First-principles data

- bare W(110), surface W atom (bonded to 10 W, and to O and C of the adsorbate; 0.1 Å above the adsorbate-free surface's top heavy atom; one of 2 alike) beside intact adsorbed tricarbonyl(1,3-cyclohexadiene)ruthenium, coverage 0.88 per nm²: r2SCAN ΔSCF on r2SCAN+rVV10 geometries (remark: its lab check passed, but had no case like this; partly dissociated, with a bond stretched by over 18%) W 4f7/2 BE (vs. E$_F$, one-point calibration to experiment) 31.59 eV, W 4f7/2 binding energy shift relative to the substrate peak 0.20 eV, initial-state W 4f7/2 chemical shift referenced to the substrate signal 0.32 eV, W 4f7/2 XPS shift due to final-state effects, measured from the substrate's own peak -0.12 eV